Relaxed structures from a DFT study of Cu on Al's site at the Al core of the 30° Shockley partial in AlAs (F-43m)

They can include metastable forms and reference structures, such as a clean host or a free molecule. Learned potentials proposed many of the starting structures, and made any amorphous part.

The defect in the dipole's cell (Al287As288Cu, charge -1, net moment 1 μB), relaxed in r2SCAN:
576
Lattice="21.4726 -19.6914 0.9582 20.3661 19.6914 -0.876 0 0 16.0645" pbc="T T T"
As 12.512 9.438 -0.392
Al 28.769 10.234 -0.309
Al 14.847 10.262 -0.271
As 14.867 12.726 -0.264
As 17.217 6.145 -0.211
As 24.186 6.13 -0.174
Al 26.498 6.945 -0.226
Al 19.543 6.955 -0.175
As 19.515 9.411 -0.19
As 26.465 9.403 -0.232
Al 21.834 10.225 -0.182
Al 17.204 13.523 -0.161
Al 24.148 13.5 -0.175
Al 24.257 3.673 -0.117
As 21.836 12.684 -0.147
As 17.292 15.979 -0.059
As 24.173 15.959 -0.098
Al 15.238 0.421 0.037
Al 22.069 0.398 0.027
Al 19.614 16.807 -0.037
As 12.993 -0.457 0.126
Al 26.91 -2.866 0.214
As 31.704 -3.582 0.34
Al 13.014 -2.921 0.281
Al 31.683 -6.06 0.447
Al 10.743 -6.308 0.468
As 10.778 -3.895 0.472
As 8.401 -7.014 0.596
Al 6.102 -2.898 0.713
Al 34.077 -2.81 0.778
As 6.152 -0.425 0.852
Al 3.91 0.446 0.96
As 41.277 -0.419 1.068
Al 38.969 0.412 1.126
As 34.221 -0.364 1.226
As 4.236 2.89 1.209
Al 6.595 3.694 1.272
As 6.655 6.154 1.371
Al 34.545 3.752 1.489
As 34.583 6.203 1.522
Al 9.001 6.948 1.548
As 32.237 3.022 1.647
Al 11.35 10.283 1.597
As 11.439 2.825 1.662
As 13.705 6.148 1.7
Al 29.954 7.008 1.668
As 16.019 9.426 1.75
As 29.937 9.455 1.683
As 9.597 -0.611 1.759
Al 13.762 3.69 1.779
Al 27.724 3.679 1.836
As 20.708 6.133 1.841
As 27.662 6.142 1.776
Al 23.026 6.947 1.834
Al 16.038 6.967 1.781
As 22.994 9.405 1.822
Al 18.349 10.235 1.814
Al 25.308 10.218 1.785
As 18.364 12.693 1.848
As 25.301 12.675 1.816
As 30.085 -0.428 1.926
As 18.458 2.862 1.888
As 25.419 2.857 1.897
Al 20.777 3.677 1.903
Al 20.686 13.511 1.871
Al 23.062 16.804 1.94
As 23.254 -0.422 2.039
Al 25.563 0.399 2.007
As 20.748 15.971 1.964
As 16.304 -0.413 2.1
Al 11.786 0.411 2.053
Al 18.609 0.41 2.052
As 18.76 -16.814 2.216
Al 21.072 -15.987 2.174
As 21.143 -13.525 2.25
Al 21.138 -6.148 2.249
As 21.077 -3.691 2.179
Al 16.436 -2.87 2.209
Al 23.397 -2.877 2.18
Al 16.526 -12.692 2.314
Al 23.465 -12.705 2.256
As 16.53 -10.234 2.336
As 23.492 -10.244 2.281
Al 18.843 -9.421 2.288
Al 25.82 -9.426 2.321
As 18.821 -6.963 2.269
As 25.814 -6.967 2.291
As 14.138 -3.705 2.309
As 28.103 -3.685 2.262
Al 30.438 -2.836 2.283
Al 32.225 0.662 2.301
Al 14.18 -6.166 2.353
Al 28.147 -6.143 2.354
Al 9.565 -3.013 2.399
As 30.497 -10.267 2.46
Al 11.894 -9.453 2.47
As 11.879 -7.003 2.5
As 32.842 -6.933 2.496
Al 7.241 -6.206 2.616
Al 35.189 -6.142 2.706
As 7.256 -3.754 2.671
Al 7.5 0.419 2.739
As 35.24 -3.684 2.802
Al 37.594 -2.886 2.908
As 2.842 -0.421 2.977
Al 0.546 0.419 3.036
As 37.82 -0.428 3.119
Al 35.515 0.37 3.219
As 7.818 2.829 3.266
As 35.665 2.857 3.456
Al 10.187 3.601 3.603
As 10.181 6.083 3.586
Al 33.431 6.994 3.551
As 12.512 9.424 3.63
Al 31.144 3.819 3.688
As 31.102 6.255 3.673
Al 12.511 6.951 3.687
Al 28.779 10.244 3.707
As 14.942 2.861 3.827
As 28.887 2.857 3.833
As 17.211 6.135 3.802
As 24.192 6.134 3.841
Al 19.538 6.951 3.841
Al 26.504 6.955 3.788
As 19.516 9.409 3.823
As 26.471 9.414 3.784
Al 14.849 10.242 3.751
Al 21.836 10.227 3.833
As 14.869 12.704 3.771
Al 24.164 13.509 3.84
As 21.948 2.858 3.92
Al 17.276 3.679 3.877
Al 24.258 3.676 3.898
As 21.848 12.688 3.867
Al 17.201 13.513 3.86
As 24.223 15.975 3.917
As 26.692 -0.423 4.048
Al 22.097 0.403 4.037
Al 29 0.376 3.974
As 17.258 15.972 3.962
Al 19.587 16.801 3.981
As 19.796 -0.418 4.054
Al 15.082 0.413 4.074
As 22.222 -16.81 4.177
Al 17.599 -15.997 4.239
Al 24.55 -15.98 4.183
As 17.604 -3.695 4.213
As 24.576 -3.696 4.209
Al 19.911 -2.873 4.177
Al 26.905 -2.872 4.24
As 12.745 -0.425 4.19
As 17.668 -13.529 4.307
As 24.627 -13.52 4.267
Al 19.982 -12.707 4.266
Al 26.96 -12.702 4.328
As 20 -10.244 4.293
As 26.996 -10.238 4.343
Al 22.321 -9.426 4.286
As 15.352 -6.975 4.345
As 22.306 -6.966 4.265
Al 17.661 -6.152 4.279
Al 24.633 -6.153 4.286
Al 12.956 -2.88 4.302
As 13.068 -10.253 4.448
Al 15.374 -9.43 4.357
Al 29.334 -9.415 4.445
As 29.347 -6.942 4.39
As 31.707 -3.584 4.372
Al 10.689 -6.149 4.493
Al 31.682 -6.072 4.476
As 10.645 -3.657 4.503
As 8.395 -6.993 4.612
Al 6.176 -2.897 4.725
Al 34.09 -2.856 4.824
As 6.436 -0.43 4.819
Al 4.091 0.415 4.947
Al 32.285 0.659 4.901
As 41.213 -0.424 5.098
Al 38.912 0.407 5.173
As 4.265 2.872 5.217
As 34.425 -0.445 5.269
Al 6.612 3.681 5.272
As 6.662 6.144 5.376
Al 34.57 3.746 5.491
As 34.593 6.198 5.54
Al 9.004 6.944 5.559
Al 11.348 10.278 5.616
As 11.394 2.793 5.703
As 32.281 2.993 5.667
As 13.693 6.124 5.723
Al 29.952 7.009 5.699
As 29.936 9.456 5.704
Al 13.739 3.661 5.806
Al 27.719 3.681 5.826
As 27.659 6.144 5.79
Al 16.031 6.946 5.796
Al 23.026 6.946 5.847
As 16.021 9.402 5.765
As 22.991 9.403 5.838
Al 18.348 10.226 5.828
Al 25.305 10.213 5.802
As 25.294 12.669 5.837
As 18.461 2.863 5.902
As 25.414 2.857 5.911
Al 20.78 3.678 5.917
As 20.708 6.134 5.855
As 18.37 12.684 5.861
Al 20.689 13.509 5.882
Al 23.064 16.809 5.938
As 30.279 -0.368 5.974
Al 18.622 0.41 6.035
Al 25.541 0.398 6.042
As 20.75 15.97 5.965
As 16.323 -0.419 6.052
As 23.238 -0.424 6.068
As 18.743 -16.819 6.235
Al 21.059 -15.988 6.193
As 21.072 -3.693 6.199
Al 16.437 -2.875 6.209
Al 23.39 -2.879 6.196
As 21.137 -13.525 6.267
Al 16.532 -12.692 6.332
Al 23.459 -12.699 6.273
As 23.49 -10.239 6.298
Al 18.844 -9.422 6.307
Al 25.821 -9.421 6.341
As 18.819 -6.964 6.291
As 25.82 -6.959 6.308
Al 21.136 -6.15 6.268
As 14.139 -3.713 6.287
As 28.125 -3.666 6.277
Al 30.465 -2.804 6.325
Al 11.654 0.395 6.272
As 16.531 -10.234 6.359
As 11.882 -7.01 6.448
Al 14.184 -6.172 6.353
Al 28.154 -6.13 6.376
As 30.497 -10.272 6.476
Al 11.894 -9.459 6.456
As 32.837 -6.94 6.52
Al 7.234 -6.218 6.644
Al 9.537 -3.01 6.636
Al 35.185 -6.157 6.741
As 7.233 -3.77 6.726
As 35.22 -3.701 6.853
Al 37.572 -2.892 6.945
As 2.868 -0.414 6.923
Al 0.563 0.416 7.01
Al 7.366 0.443 6.961
As 37.767 -0.429 7.181
As 9.539 -0.603 7.257
Al 35.464 0.418 7.326
As 7.779 2.863 7.303
As 35.661 2.882 7.488
Al 10.164 3.617 7.634
As 10.172 6.093 7.605
Al 33.429 6.994 7.567
As 12.512 9.422 7.648
Al 31.128 3.745 7.686
As 31.114 6.201 7.681
Al 12.507 6.953 7.704
Al 28.768 10.233 7.724
As 14.964 2.863 7.842
As 28.857 2.88 7.842
As 17.216 6.144 7.823
Al 26.497 6.945 7.805
As 19.513 9.411 7.842
As 26.464 9.402 7.8
Al 14.854 10.227 7.763
Al 21.833 10.225 7.85
As 14.884 12.675 7.779
Al 29.055 0.429 7.945
As 21.944 2.855 7.938
Al 17.285 3.691 7.891
Al 24.257 3.673 7.915
As 24.185 6.13 7.858
Al 19.541 6.955 7.857
As 21.835 12.683 7.885
Al 17.206 13.511 7.87
Al 24.147 13.499 7.857
As 24.173 15.958 7.934
As 26.743 -0.414 8.041
As 17.278 15.967 7.972
Al 19.602 16.8 7.991
As 19.757 -0.416 8.076
Al 15.237 0.421 8.069
Al 22.069 0.398 8.059
As 22.225 -16.813 8.184
Al 24.555 -15.985 8.187
As 17.587 -3.69 8.231
As 24.575 -3.691 8.218
Al 19.899 -2.872 8.195
Al 26.902 -2.868 8.247
As 12.992 -0.458 8.158
Al 17.603 -15.999 8.267
As 17.668 -13.532 8.327
As 24.627 -13.525 8.274
Al 19.981 -12.708 8.286
Al 26.963 -12.714 8.338
As 20.002 -10.246 8.31
Al 22.322 -9.426 8.304
As 22.308 -6.967 8.28
Al 17.649 -6.149 8.297
Al 24.633 -6.15 8.301
Al 13.014 -2.922 8.314
As 26.995 -10.249 8.357
Al 15.362 -9.428 8.374
As 15.336 -6.968 8.364
As 29.341 -6.949 8.408
As 31.687 -3.595 8.408
As 13.048 -10.238 8.465
Al 29.33 -9.421 8.462
Al 10.743 -6.308 8.501
Al 31.676 -6.075 8.504
As 10.778 -3.896 8.505
As 8.401 -7.015 8.629
Al 6.102 -2.899 8.746
Al 34.069 -2.878 8.908
As 6.15 -0.425 8.885
Al 3.909 0.445 8.993
As 41.27 -0.426 9.104
Al 38.958 0.393 9.184
As 4.235 2.888 9.241
As 34.243 -0.42 9.286
Al 6.594 3.691 9.305
As 6.653 6.151 9.404
Al 34.555 3.727 9.536
As 34.586 6.184 9.557
Al 8.998 6.945 9.582
Al 11.346 10.286 9.632
As 11.439 2.824 9.695
As 32.244 2.999 9.692
As 13.705 6.145 9.736
Al 29.955 7.001 9.698
As 29.938 9.45 9.714
As 9.597 -0.612 9.791
Al 13.762 3.688 9.813
As 27.661 6.143 9.807
Al 16.038 6.963 9.818
As 16.02 9.419 9.793
Al 18.347 10.235 9.848
Al 25.306 10.218 9.817
As 25.299 12.675 9.848
As 18.456 2.863 9.921
As 25.418 2.856 9.927
Al 20.776 3.678 9.934
Al 27.721 3.681 9.865
As 20.706 6.134 9.873
Al 23.024 6.948 9.865
As 22.992 9.405 9.854
As 18.363 12.692 9.885
Al 20.683 13.51 9.904
As 30.109 -0.44 9.991
Al 25.563 0.397 10.037
As 20.743 15.97 9.992
Al 23.057 16.803 9.97
As 16.303 -0.413 10.132
As 23.253 -0.423 10.068
Al 11.785 0.41 10.086
Al 18.608 0.411 10.084
Al 21.066 -15.994 10.209
As 21.075 -3.692 10.21
Al 16.437 -2.87 10.242
Al 23.395 -2.878 10.211
As 18.754 -16.829 10.253
As 21.139 -13.531 10.284
Al 16.525 -12.698 10.348
Al 23.461 -12.71 10.289
As 23.487 -10.249 10.314
Al 18.841 -9.425 10.32
As 18.819 -6.966 10.301
As 25.806 -6.972 10.323
Al 21.137 -6.15 10.281
As 14.138 -3.706 10.341
As 28.078 -3.688 10.285
Al 32.266 0.639 10.343
As 16.528 -10.24 10.369
Al 25.815 -9.43 10.355
Al 14.179 -6.166 10.385
Al 28.137 -6.144 10.393
Al 9.564 -3.013 10.431
Al 30.421 -2.872 10.378
As 30.495 -10.273 10.494
Al 11.893 -9.454 10.502
As 11.879 -7.004 10.532
As 32.845 -6.939 10.536
Al 7.239 -6.206 10.648
Al 35.199 -6.135 10.725
As 7.255 -3.754 10.703
Al 7.5 0.42 10.771
As 35.213 -3.726 10.899
Al 37.538 -2.932 10.944
As 2.842 -0.422 11.009
Al 0.544 0.414 11.07
As 37.808 -0.464 11.166
Al 35.492 0.303 11.324
As 7.819 2.83 11.298
As 35.664 2.816 11.501
Al 10.187 3.602 11.636
As 10.182 6.084 11.619
Al 33.432 6.991 11.58
Al 31.136 3.813 11.722
As 31.102 6.25 11.703
Al 12.511 6.957 11.721
As 12.513 9.429 11.664
Al 28.778 10.244 11.736
As 17.211 6.137 11.841
Al 26.502 6.957 11.819
As 26.47 9.415 11.815
Al 14.847 10.256 11.789
As 14.866 12.712 11.805
As 14.942 2.861 11.861
As 28.877 2.861 11.864
Al 17.276 3.68 11.912
Al 24.256 3.676 11.928
As 24.191 6.135 11.871
Al 19.538 6.953 11.875
As 19.514 9.411 11.859
Al 21.835 10.228 11.867
As 21.846 12.689 11.901
Al 17.195 13.52 11.896
Al 24.162 13.51 11.872
As 24.22 15.975 11.948
Al 28.985 0.383 12.006
As 21.947 2.857 11.951
As 17.258 15.974 11.994
Al 19.579 16.798 12.009
As 19.794 -0.419 12.085
As 26.683 -0.428 12.078
Al 15.083 0.414 12.107
Al 22.095 0.401 12.066
As 22.221 -16.814 12.209
Al 24.548 -15.983 12.215
As 17.605 -3.696 12.245
As 24.568 -3.698 12.241
Al 19.913 -2.875 12.21
As 12.746 -0.425 12.223
Al 17.59 -16.011 12.276
As 17.664 -13.539 12.341
As 24.625 -13.523 12.299
Al 19.977 -12.712 12.3
As 19.997 -10.248 12.326
Al 22.318 -9.429 12.319
As 22.302 -6.969 12.297
Al 17.66 -6.153 12.311
Al 24.629 -6.156 12.318
Al 12.956 -2.88 12.334
Al 26.897 -2.879 12.273
Al 26.957 -12.704 12.36
As 26.993 -10.242 12.374
Al 15.373 -9.431 12.388
As 15.352 -6.976 12.377
As 29.345 -6.945 12.417
As 31.744 -3.557 12.363
As 13.067 -10.256 12.478
Al 29.328 -9.412 12.475
Al 10.688 -6.148 12.524
Al 31.666 -6.008 12.486
As 10.645 -3.656 12.535
As 8.394 -6.993 12.643
Al 6.174 -2.897 12.757
Cu 34.085 -2.89 12.849
As 6.437 -0.43 12.851
Al 4.093 0.415 12.978
Al 32.289 0.644 13.017
As 41.214 -0.426 13.132
Al 38.909 0.398 13.205
As 4.267 2.873 13.248
As 34.363 -0.544 13.344
Al 6.613 3.684 13.304
As 6.665 6.148 13.407
Al 34.566 3.746 13.516
As 34.589 6.199 13.57
Al 9.007 6.954 13.59
Al 11.351 10.311 13.639
As 11.395 2.795 13.736
As 32.27 2.998 13.707
Al 29.949 7.013 13.726
As 29.935 9.459 13.733
Al 13.739 3.665 13.839
As 13.694 6.129 13.755
As 27.656 6.147 13.821
Al 16.03 6.956 13.833
As 16.018 9.415 13.805
Al 25.306 10.214 13.834
As 18.462 2.863 13.935
As 25.409 2.857 13.942
Al 20.781 3.677 13.949
Al 27.711 3.686 13.858
As 20.709 6.133 13.888
Al 23.027 6.946 13.88
As 22.992 9.403 13.87
Al 18.347 10.232 13.864
As 18.367 12.689 13.897
As 25.294 12.669 13.869
Al 20.686 13.511 13.916
As 30.25 -0.375 13.996
As 20.748 15.972 13.996
Al 23.063 16.809 13.97
As 16.324 -0.419 14.085
As 23.23 -0.426 14.098
Al 18.623 0.41 14.068
Al 25.531 0.398 14.068
Al 21.059 -15.989 14.224
As 21.073 -3.694 14.233
Al 16.438 -2.875 14.241
Al 23.391 -2.88 14.232
As 18.746 -16.824 14.266
As 21.137 -13.526 14.3
Al 23.458 -12.699 14.305
As 23.49 -10.239 14.33
Al 18.843 -9.422 14.339
As 18.818 -6.964 14.323
As 25.819 -6.959 14.339
Al 21.136 -6.151 14.301
As 14.139 -3.713 14.319
As 28.121 -3.663 14.31
Al 30.479 -2.825 14.28
Al 11.655 0.396 14.305
Al 16.529 -12.692 14.362
As 16.53 -10.234 14.39
Al 25.82 -9.42 14.371
Al 14.184 -6.171 14.385
Al 28.153 -6.125 14.397
As 30.503 -10.262 14.504
Al 11.893 -9.457 14.485
As 11.882 -7.009 14.478
As 32.842 -6.906 14.528
Al 7.234 -6.217 14.676
Al 35.177 -6.062 14.74
Al 9.536 -3.009 14.668
As 7.232 -3.77 14.757
As 35.245 -3.602 14.829
Al 37.575 -2.875 14.979
As 2.872 -0.414 14.955
Al 0.569 0.418 15.037
Al 7.367 0.445 14.993
As 37.752 -0.407 15.212
As 9.54 -0.602 15.29
Al 35.437 0.461 15.3
As 7.78 2.865 15.335
As 35.664 2.913 15.52
As 10.175 6.099 15.636
Al 33.426 7.002 15.594
Al 10.165 3.622 15.665
Al 31.116 3.764 15.714
As 31.109 6.216 15.712
Al 12.508 6.964 15.734
As 14.965 2.864 15.874
As 28.85 2.883 15.871
Al 17.286 3.692 15.923
Al 29.028 0.43 15.954
As 21.945 2.855 15.971
As 19.758 -0.416 16.109
As 26.724 -0.413 16.069
As 22.229 -16.811 16.215
Al 24.558 -15.982 16.218
Al 19.899 -2.872 16.228
Al 17.609 -15.987 16.293
As 24.63 -13.522 16.306
Al 19.984 -12.703 16.317
As 20.004 -10.241 16.342
Al 22.324 -9.424 16.336
As 22.31 -6.964 16.313
Al 17.649 -6.148 16.329
Al 24.636 -6.148 16.332
As 17.587 -3.689 16.264
As 24.581 -3.69 16.257
As 17.672 -13.522 16.357
Al 26.966 -12.711 16.369
As 26.999 -10.244 16.388
Al 15.362 -9.425 16.405
As 15.336 -6.966 16.396
As 29.348 -6.941 16.433
As 13.048 -10.232 16.495
Al 29.334 -9.414 16.488
